Calculated properties

Q: What does HSE give for Ba2Co2ClF7 [P2_1/m]?
A: The size of the largest magnetic moment inside any cobalt atomic sphere is 2.62 μB.

Q: What does HSE give for CuC4N2H4Cl2 [C2/m]?
A: The size of the largest magnetic moment inside any copper atomic sphere is 0.69 μB.

Q: What does HSE give for the zinc manganese tungsten oxide Zn2MnWO6 [P2_1/c]?
A: The size of the largest magnetic moment inside any manganese atomic sphere is 4.13 μB.

Task: estimate the HSE result for the cesium potassium silver fluoride CsKAgF6 [C2].
Answer: size of the largest magnetic moment inside any silver atomic sphere 0.38 μB and size of the largest magnetic moment inside any fluorine atomic sphere 0.24 μB